Simulation summary

## PbMg₂O₄ (P4₁22, tetragonal)
r²SCAN results
magnetization M: 0.00 μ_B/atom

## Hf3SiC2 (P63/mmc)
r²SCAN results
magnetization M: 0.00 μ_B/atom

## Ti₂Mo₂Ru (R3̄m, rhombohedral)
r²SCAN results
magnetization M: 0.00 μ_B/atom

## Y₄N₂Te₃ (Pnnm, orthorhombic)
r²SCAN results
magnetization M: 0.00 μ_B/atom